DFT results

non-crystalline SiO2 with 4.1 surface OH groups per square nanometer, RuO4 adsorbed on a full inhibitor layer of HCOOH (bound by HCOOH + OH* → CHO2* + H2O; 4.1 per nm²), A = 1.45 nm² per cell / transition-state theory on r²SCAN+rVV10 (remark: not checked against measurements; one patch of a glass that a learned potential made; the slab has a lower form; with estimated vibrations) / Arrhenius E_des for intact molecular desorption at 250 °C 0.62 eV / lg(A/s⁻¹) for desorption of the undissociated molecule, T = 250 °C 15.4 / decadic logarithm of the molecular desorption rate constant in s⁻¹ at 150 °C 8.0 / decadic logarithm of the molecular desorption rate constant in s⁻¹ at 250 °C 9.5 / decadic logarithm of the molecular desorption rate constant in s⁻¹ at 350 °C 10.4